Computed values

non-crystalline In-Ga oxide of metal composition In:Ga = 2:1, O atom (bonded to 2 In and 1 Ga; 2.66 Å from the defect) at interstitial H (charge -1; as H on metal; nearest metals In at 1.9 Å, In at 1.9 Å, Ga at 2.6 Å, In at 3.2 Å and Ga at 3.3 Å) by r²SCAN (remark: not checked against measurements; a learned potential made the glass; usually not the lowest form at this charge; includes a lasting rearrangement of the glass; without the cell's charged background, about 0.2 eV higher per unit of positive charge; with the core hole its sign may differ) → O 1s binding energy shift in the initial-state approximation, relative to the O mean in the pristine film -0.47 eV, initial-state ΔBE(O 1s) vs. the same atom without the defect 0.31 eV
Ga2O3 in the amorphous state, O atom (bonded to 3 Ga; 2.92 Å from the defect) at an O vacancy holding one H (charge -1; as H on metal; the missing O was bonded to 3 Ga; nearest metals Ga at 1.5 Å, Ga at 1.8 Å, Ga at 2.2 Å, Ga at 3.3 Å and Ga at 3.4 Å) by r²SCAN (remark: not checked against measurements; a learned potential made the glass; metals trap two of the electrons; without the cell's charged background, about 0.2 eV higher per unit of positive charge; with the core hole its sign may differ) → O 1s binding energy shift in the initial-state approximation, relative to the O mean in the pristine film 0.07 eV, initial-state ΔBE(O 1s) vs. the same atom without the defect -0.27 eV
amorphous In-Ga-Zn oxide (In:Ga:Zn = 4:1:1), O atom (bonded to 4 In; to 3 In and 1 Ga without the defect; 2.52 Å from the defect) at interstitial H (charge -1; as H on metal; nearest metals Ga at 1.6 Å, In at 2.0 Å, In at 3.1 Å, In at 3.3 Å and In at 3.4 Å) by r²SCAN (remark: not checked against measurements; a learned potential made the glass; usually not the lowest form at this charge; includes a lasting rearrangement of the glass; without the cell's charged background, about 0.2 eV higher per unit of positive charge; with the core hole its sign may differ) → O 1s binding energy shift in the initial-state approximation, relative to the O mean in the pristine film 0.19 eV, initial-state ΔBE(O 1s) vs. the same atom without the defect -0.03 eV
amorphous In-Ga oxide (In:Ga = 1:2), O atom (bonded to 2 In and 1 Ga; 2.95 Å from the defect) at interstitial H (charge +1; as a hydroxyl; nearest metals Ga at 2.3 Å, Ga at 2.4 Å, In at 2.8 Å, Ga at 3.0 Å and Ga at 3.0 Å) by r²SCAN (remark: not checked against measurements; a learned potential made the glass; without the cell's charged background, about 0.2 eV higher per unit of positive charge; with the core hole its sign may differ) → O 1s binding energy shift in the initial-state approximation, relative to the O mean in the pristine film 0.11 eV, initial-state ΔBE(O 1s) vs. the same atom without the defect 0.24 eV
amorphous phase of In-Ga-Zn-O with 2:2:1 cation stoichiometry, O atom (bonded to 2 In and 1 Zn; to 2 In and 2 Zn without the defect; 1.80 Å from the defect) at interstitial H (charge +1; as a hydroxyl; nearest metals In at 2.7 Å, Zn at 2.9 Å, In at 3.0 Å, Zn at 3.0 Å and In at 3.0 Å) by r²SCAN (remark: not checked against measurements; a learned potential made the glass; includes a lasting rearrangement of the glass; without the cell's charged background, about 0.2 eV higher per unit of positive charge; with the core hole its sign may differ) → O 1s binding energy shift in the initial-state approximation, relative to the O mean in the pristine film -0.43 eV, initial-state ΔBE(O 1s) vs. the same atom without the defect -0.26 eV
non-crystalline Ga-Zn oxide of metal composition Ga:Zn = 2:1, O atom (bonded to 2 Ga and 2 Zn; 3.51 Å from the defect) at an O vacancy with one H 3.0 Å away (charge -1; as H on metal; the missing O was bonded to 2 Ga and 2 Zn; the metals nearest to the vacant site are Ga at 1.1 Å, Ga at 1.7 Å, Zn at 2.5 Å, Ga at 3.2 Å and Zn at 3.4 Å) by r²SCAN (remark: not checked against measurements; a learned potential made the glass; metals trap two of the electrons; includes a lasting rearrangement of the glass; without the cell's charged background, about 0.2 eV higher per unit of positive charge; with the core hole its sign may differ) → O 1s binding energy shift in the initial-state approximation, relative to the O mean in the pristine film -0.08 eV, initial-state ΔBE(O 1s) vs. the same atom without the defect -0.25 eV
amorphous phase of In-Ga-Zn-O with 2:3:1 cation stoichiometry, O atom (bonded to 1 In, 2 Ga and 1 Zn; 2.77 Å from the defect) at an O vacancy holding one H (charge +1; as H on metal; the missing O was bonded to 1 In and 2 Ga; nearest metals Ga at 1.8 Å, In at 1.9 Å, Ga at 2.8 Å, Ga at 3.3 Å and Ga at 3.4 Å) by r²SCAN (remark: not checked against measurements; a learned potential made the glass; without the cell's charged background, about 0.2 eV higher per unit of positive charge; with the core hole its sign may differ) → O 1s binding energy shift in the initial-state approximation, relative to the O mean in the pristine film 0.71 eV, initial-state ΔBE(O 1s) vs. the same atom without the defect 0.22 eV
amorphous In-Ga-Zn oxide (In:Ga:Zn = 1:3:6), O atom (bonded to 1 Ga and 2 Zn; 2.47 Å from the defect) at interstitial H (charge -1; as H on metal; nearest metals In at 1.8 Å, Zn at 1.9 Å, Zn at 2.5 Å, Zn at 3.0 Å and Zn at 3.0 Å) by r²SCAN (remark: not checked against measurements; a learned potential made the glass; usually not the lowest form at this charge; without the cell's charged background, about 0.2 eV higher per unit of positive charge; with the core hole its sign may differ) → O 1s binding energy shift in the initial-state approximation, relative to the O mean in the pristine film -0.60 eV, initial-state ΔBE(O 1s) vs. the same atom without the defect -0.26 eV
amorphous Ga-Zn oxide (Ga:Zn = 5:1), O atom (neighbours Ga at 1.86 Å (which has 5 O), Ga at 1.87 Å (5 O), Ga at 2.06 Å (5 O), Zn at 2.43 Å (5 O)), defect-free, quenched sample 5 by r²SCAN (remark: not checked against measurements; a learned potential made the glass) → O 1s binding energy shift in the initial-state approximation, relative to the O mean in the pristine film -0.12 eV
amorphous In-Ga oxide (In:Ga = 1:5), O atom (bonded to 3 Ga; 3.28 Å from the defect) at interstitial H (charge -1; as a hydroxyl; nearest metals Ga at 2.3 Å, Ga at 2.6 Å, In at 2.7 Å, Ga at 2.8 Å and Ga at 3.1 Å) by r²SCAN (remark: not checked against measurements; a learned potential made the glass; metals trap two of the electrons, and in HSE06 such forms are almost never as stable as charge +1; without the cell's charged background, about 0.2 eV higher per unit of positive charge; with the core hole its sign may differ) → O 1s binding energy shift in the initial-state approximation, relative to the O mean in the pristine film 0.34 eV, initial-state ΔBE(O 1s) vs. the same atom without the defect 0.26 eV
amorphous phase of In-Ga-Zn-O with 1:2:1 cation stoichiometry, O atom (bonded to 2 Ga and 2 Zn; 3.25 Å from the defect) at an O vacancy holding one H (charge -1; as H on metal; the missing O was bonded to 1 In, 1 Ga and 1 Zn; nearest metals Ga at 1.6 Å, Zn at 1.7 Å, In at 2.5 Å, Zn at 3.2 Å and Ga at 3.2 Å) by r²SCAN (remark: not checked against measurements; a learned potential made the glass; metals trap two of the electrons, and in HSE06 such forms are almost never as stable as charge +1; without the cell's charged background, about 0.2 eV higher per unit of positive charge; with the core hole its sign may differ) → O 1s binding energy shift in the initial-state approximation, relative to the O mean in the pristine film 0.20 eV, initial-state ΔBE(O 1s) vs. the same atom without the defect -0.37 eV
non-crystalline Ga-Zn oxide of metal composition Ga:Zn = 1:2, O atom (bonded to 1 Ga and 2 Zn; 3.36 Å from the defect) at an O vacancy holding one H (charge -1; as H on metal; the missing O was bonded to 2 Ga and 1 Zn; nearest metals Zn at 1.8 Å, Ga at 1.9 Å, Ga at 2.1 Å, Zn at 2.7 Å and Ga at 3.4 Å) by r²SCAN (remark: not checked against measurements; a learned potential made the glass; metals trap two of the electrons, and in HSE06 such forms are almost never as stable as charge +1; without the cell's charged background, about 0.2 eV higher per unit of positive charge; with the core hole its sign may differ) → O 1s binding energy shift in the initial-state approximation, relative to the O mean in the pristine film 0.20 eV, initial-state ΔBE(O 1s) vs. the same atom without the defect 0.11 eV
amorphous phase of In-Ga-Zn-O with 10:1:1 cation stoichiometry, O atom (bonded to 4 In; 3.79 Å from the defect) at interstitial H (charge -1; as a hydroxyl; nearest metals Ga at 2.4 Å, In at 2.6 Å, In at 2.7 Å, In at 2.7 Å and In at 3.2 Å) by r²SCAN (remark: not checked against measurements; a learned potential made the glass; metals trap two of the electrons, and in HSE06 such forms are almost never as stable as charge +1; includes a lasting rearrangement of the glass; without the cell's charged background, about 0.2 eV higher per unit of positive charge; with the core hole its sign may differ) → O 1s binding energy shift in the initial-state approximation, relative to the O mean in the pristine film 0.16 eV, initial-state ΔBE(O 1s) vs. the same atom without the defect 0.17 eV
non-crystalline In-Ga oxide of metal composition In:Ga = 1:1, O atom (bonded to 1 In and 2 Ga; 3.93 Å from the defect) at interstitial H (charge -1; as a hydroxyl; nearest metals Ga at 2.3 Å, Ga at 2.5 Å, In at 2.6 Å, Ga at 2.6 Å and In at 2.9 Å) by r²SCAN (remark: not checked against measurements; a learned potential made the glass; metals trap two of the electrons, and in HSE06 such forms are almost never as stable as charge +1; includes a lasting rearrangement of the glass; without the cell's charged background, about 0.2 eV higher per unit of positive charge; with the core hole its sign may differ) → O 1s binding energy shift in the initial-state approximation, relative to the O mean in the pristine film 0.16 eV, initial-state ΔBE(O 1s) vs. the same atom without the defect 0.01 eV
amorphous In-Ga-Zn oxide (In:Ga:Zn = 3:2:1), O atom (bonded to 1 In and 2 Ga; 3.16 Å from the defect) at interstitial H (charge +1; as a hydroxyl; nearest metals Ga at 2.4 Å, Zn at 2.5 Å, Ga at 2.8 Å, Zn at 2.9 Å and Ga at 3.1 Å) by r²SCAN (remark: not checked against measurements; a learned potential made the glass; without the cell's charged background, about 0.2 eV higher per unit of positive charge; with the core hole its sign may differ) → O 1s binding energy shift in the initial-state approximation, relative to the O mean in the pristine film 0.15 eV, initial-state ΔBE(O 1s) vs. the same atom without the defect 0.26 eV
amorphous phase of In-Ga-Zn-O with 3:1:2 cation stoichiometry, O atom (bonded to 2 In and 1 Ga; 3.43 Å from the defect) at an O vacancy holding one H (charge -1; as H on metal; the missing O was bonded to 1 In and 3 Zn; nearest metals Zn at 1.7 Å, Zn at 1.9 Å, In at 2.0 Å, Zn at 2.1 Å and Zn at 3.3 Å) by r²SCAN (remark: not checked against measurements; a learned potential made the glass; it may ionize in a larger cell; metals trap two of the electrons, and in HSE06 such forms are almost never as stable as charge +1; without the cell's charged background, about 0.2 eV higher per unit of positive charge; with the core hole its sign may differ) → O 1s binding energy shift in the initial-state approximation, relative to the O mean in the pristine film 0.01 eV, initial-state ΔBE(O 1s) vs. the same atom without the defect -0.04 eV
amorphous In-Ga-Zn oxide (In:Ga:Zn = 3:1:1), O atom (bonded to 2 In, 1 Ga and 1 Zn; 3.40 Å from the defect) at an O vacancy (charge 0; the missing O was bonded to 2 In and 2 Zn; nearest metals Zn at 1.4 Å, Zn at 1.5 Å, In at 2.4 Å, In at 2.6 Å and Zn at 3.6 Å) by r²SCAN (remark: not checked against measurements; a learned potential made the glass; with the core hole its sign may differ) → O 1s binding energy shift in the initial-state approximation, relative to the O mean in the pristine film 0.47 eV, initial-state ΔBE(O 1s) vs. the same atom without the defect -0.06 eV
amorphous Ga-Zn oxide (Ga:Zn = 1:1), O atom (bonded to 3 Ga; 3.68 Å from the defect) at interstitial H (charge +1; as a hydroxyl; nearest metals Ga at 2.4 Å, Zn at 2.7 Å, Ga at 2.8 Å, Zn at 2.8 Å and Ga at 3.4 Å) by r²SCAN (remark: not checked against measurements; a learned potential made the glass; without the cell's charged background, about 0.2 eV higher per unit of positive charge; with the core hole its sign may differ) → O 1s binding energy shift in the initial-state approximation, relative to the O mean in the pristine film 0.18 eV, initial-state ΔBE(O 1s) vs. the same atom without the defect 0.04 eV
non-crystalline In-Ga oxide of metal composition In:Ga = 3:1, O atom (bonded to 3 In; 2.56 Å from the defect) at interstitial H (charge -1; as H on metal; nearest metals In at 1.8 Å, In at 1.9 Å, Ga at 2.8 Å, In at 3.1 Å and In at 3.4 Å) by r²SCAN (remark: not checked against measurements; a learned potential made the glass; usually not the lowest form at this charge; without the cell's charged background, about 0.2 eV higher per unit of positive charge; with the core hole its sign may differ) → O 1s binding energy shift in the initial-state approximation, relative to the O mean in the pristine film -0.75 eV, initial-state ΔBE(O 1s) vs. the same atom without the defect -0.21 eV
amorphous In-Ga-Zn oxide (In:Ga:Zn = 1:1:2), O atom (bonded to 3 In; 2.72 Å from the defect) at interstitial H (charge -1; as H on metal; nearest metals Zn at 1.7 Å, Zn at 1.8 Å, Zn at 2.8 Å, Zn at 3.0 Å and In at 3.0 Å) by r²SCAN (remark: not checked against measurements; a learned potential made the glass; usually not the lowest form at this charge; without the cell's charged background, about 0.2 eV higher per unit of positive charge; with the core hole its sign may differ) → O 1s binding energy shift in the initial-state approximation, relative to the O mean in the pristine film -0.21 eV, initial-state ΔBE(O 1s) vs. the same atom without the defect -0.10 eV
non-crystalline In-Zn oxide of metal composition In:Zn = 1:1, O atom (bonded to 4 In; 3.60 Å from the defect) at interstitial H (charge -1; as a hydroxyl; nearest metals In at 2.6 Å, In at 2.7 Å, In at 3.2 Å, In at 3.2 Å and In at 3.4 Å) by r²SCAN (remark: not checked against measurements; a learned potential made the glass; it may ionize in a larger cell; metals trap two of the electrons, and in HSE06 such forms are almost never as stable as charge +1; without the cell's charged background, about 0.2 eV higher per unit of positive charge; with the core hole its sign may differ) → O 1s binding energy shift in the initial-state approximation, relative to the O mean in the pristine film -0.14 eV, initial-state ΔBE(O 1s) vs. the same atom without the defect -0.13 eV
InGaZnO4 in the amorphous state, O atom (bonded to 1 In, 1 Ga and 2 Zn; 3.06 Å from the defect) at an O vacancy with one H 2.7 Å away (charge -1; as H on metal; the missing O was bonded to 1 In and 2 Zn; the metals nearest to the vacant site are Zn at 1.2 Å, Zn at 1.8 Å, In at 2.3 Å, Ga at 2.9 Å and Ga at 2.9 Å) by r²SCAN (remark: not checked against measurements; a learned potential made the glass; metals trap two of the electrons, and in HSE06 such forms are almost never as stable as charge +1; without the cell's charged background, about 0.2 eV higher per unit of positive charge; with the core hole its sign may differ) → O 1s binding energy shift in the initial-state approximation, relative to the O mean in the pristine film 0.63 eV, initial-state ΔBE(O 1s) vs. the same atom without the defect 0.09 eV
non-crystalline In-Zn oxide of metal composition In:Zn = 1:5, O atom (bonded to 4 Zn; 3.79 Å from the defect) at interstitial H (charge -1; as a hydroxyl; nearest metals Zn at 2.4 Å, Zn at 2.5 Å, Zn at 2.7 Å, Zn at 2.8 Å and In at 2.8 Å) by r²SCAN (remark: not checked against measurements; a learned potential made the glass; it may ionize in a larger cell; metals trap two of the electrons, and in HSE06 such forms are almost never as stable as charge +1; includes a lasting rearrangement of the glass; without the cell's charged background, about 0.2 eV higher per unit of positive charge; with the core hole its sign may differ) → O 1s binding energy shift in the initial-state approximation, relative to the O mean in the pristine film 0.06 eV, initial-state ΔBE(O 1s) vs. the same atom without the defect 0.20 eV
amorphous In-Zn oxide (In:Zn = 5:1), O atom (bonded to 3 In; to 4 In without the defect; 2.92 Å from the defect) at an O vacancy (charge +2; the missing O was bonded to 3 In; nearest metals In at 2.3 Å, In at 2.5 Å, In at 3.2 Å, In at 3.6 Å and In at 3.7 Å) by r²SCAN (remark: not checked against measurements; a learned potential made the glass; includes a lasting rearrangement of the glass; without the cell's charged background, about 0.2 eV higher per unit of positive charge; with the core hole its sign may differ) → O 1s binding energy shift in the initial-state approximation, relative to the O mean in the pristine film -0.15 eV, initial-state ΔBE(O 1s) vs. the same atom without the defect -0.29 eV
amorphous phase of In-Ga-Zn-O with 2:1:3 cation stoichiometry, O atom (bonded to 2 In, 1 Ga and 1 Zn; 3.38 Å from the defect) at an O vacancy holding one H (charge +1; as H on metal; the missing O was bonded to 1 In and 2 Zn; nearest metals Zn at 1.8 Å, In at 2.0 Å, Zn at 2.6 Å, Zn at 3.4 Å and Zn at 3.4 Å) by r²SCAN (remark: not checked against measurements; a learned potential made the glass; without the cell's charged background, about 0.2 eV higher per unit of positive charge; with the core hole its sign may differ) → O 1s binding energy shift in the initial-state approximation, relative to the O mean in the pristine film 0.58 eV, initial-state ΔBE(O 1s) vs. the same atom without the defect 0.10 eV
amorphous In-Ga-Zn oxide (In:Ga:Zn = 1:4:1), O atom (bonded to 2 Ga and 1 Zn; 2.72 Å from the defect) at an O vacancy holding two H (charge +2; as one H on metal and a hydroxyl; the missing O was bonded to 3 Ga; nearest metals Ga at 1.5 Å, Zn at 2.9 Å, Ga at 3.0 Å, Ga at 3.0 Å and Ga at 3.0 Å) by r²SCAN (remark: not checked against measurements; a learned potential made the glass; includes a lasting rearrangement of the glass; without the cell's charged background, about 0.2 eV higher per unit of positive charge; with the core hole its sign may differ) → O 1s binding energy shift in the initial-state approximation, relative to the O mean in the pristine film 0.39 eV, initial-state ΔBE(O 1s) vs. the same atom without the defect 0.07 eV
non-crystalline In-Zn oxide of metal composition In:Zn = 2:1, O atom (bonded to 4 In; 3.54 Å from the defect) at an O vacancy (charge 0; the missing O was bonded to 4 In; nearest metals In at 1.7 Å, In at 2.4 Å, In at 2.5 Å, In at 2.8 Å and Zn at 3.7 Å) by r²SCAN (remark: not checked against measurements; a learned potential made the glass; includes a lasting rearrangement of the glass; with the core hole its sign may differ) → O 1s binding energy shift in the initial-state approximation, relative to the O mean in the pristine film 0.50 eV, initial-state ΔBE(O 1s) vs. the same atom without the defect 0.19 eV
non-crystalline Ga-Zn oxide of metal composition Ga:Zn = 1:5, O atom (bonded to 1 Ga and 3 Zn; 3.21 Å from the defect) at an O vacancy with one H 2.6 Å away (charge -1; as H on metal; the missing O was bonded to 1 Ga and 2 Zn; the metals nearest to the vacant site are Zn at 1.4 Å, Zn at 1.5 Å, Zn at 1.8 Å, Ga at 2.5 Å and Zn at 2.9 Å) by r²SCAN (remark: not checked against measurements; a learned potential made the glass; it may ionize in a larger cell; metals trap two of the electrons, and in HSE06 such forms are almost never as stable as charge +1; without the cell's charged background, about 0.2 eV higher per unit of positive charge; with the core hole its sign may differ) → O 1s binding energy shift in the initial-state approximation, relative to the O mean in the pristine film -0.49 eV, initial-state ΔBE(O 1s) vs. the same atom without the defect -0.04 eV
In2O3 in the amorphous state, O atom (bonded to 4 In; 3.54 Å from the defect) at an O vacancy (charge +2; the missing O was bonded to 4 In; nearest metals In at 2.1 Å, In at 2.3 Å, In at 2.6 Å, In at 2.7 Å and In at 3.3 Å) by r²SCAN (remark: not checked against measurements; a learned potential made the glass; without the cell's charged background, about 0.2 eV higher per unit of positive charge; with the core hole its sign may differ) → O 1s binding energy shift in the initial-state approximation, relative to the O mean in the pristine film 0.17 eV, initial-state ΔBE(O 1s) vs. the same atom without the defect -0.01 eV
amorphous phase of In-Ga-Zn-O with 5:1:6 cation stoichiometry, O atom (bonded to 2 In and 2 Zn; 3.59 Å from the defect) (the lower in shift of 2 such) at interstitial H (charge -1; as a hydroxyl; nearest metals Zn at 2.3 Å, Zn at 2.4 Å, Zn at 2.5 Å, In at 2.5 Å and Zn at 2.8 Å) by r²SCAN (remark: not checked against measurements; a learned potential made the glass; it may ionize in a larger cell; metals trap two of the electrons, and in HSE06 such forms are almost never as stable as charge +1; without the cell's charged background, about 0.2 eV higher per unit of positive charge; with the core hole its sign may differ) → O 1s binding energy shift in the initial-state approximation, relative to the O mean in the pristine film -0.13 eV, initial-state ΔBE(O 1s) vs. the same atom without the defect -0.17 eV